According to DFT (LDA), a two-dimensional crystal of tungsten diselenide (double layer, interlayer rotation 180°, Se–Se eclipsed across the interface) has a bilayer E_bind per unit area of 0.088 J/m2.
At the PBE+D3(BJ) level, a sheet of Bi2S3 (two layers, parallel, S over S) shows a bilayer E_bind per unit area of 0.199 J/m2.
At the SevenNet-l3i5 (machine-learned potential) level, BaAs2 (space group P6/mmm) shows an E_f of -0.73 eV atom⁻¹.
At the revPBE+D3(BJ) level, a two-dimensional crystal of gallium(II) selenide (double layer, interlayer rotation 180°, Se–Se eclipsed across the interface) shows an ionization potential of 5.47 eV.